compound & symmetry & functional & result \\
\hline
AgBr2 & C2/m & r2SCAN+rVV10 & R(450 nm) 29 %; R(550 nm) 40 %; R(633 nm) 43 %; R(650 nm) 43 % \\
Ca$_{2}$O$_{6}$SnV & P2$_{1}$/c, no. 14 & r2SCAN+U & mean atomic spin moment of vanadium including its induced spin density 1 Bohr magnetons \\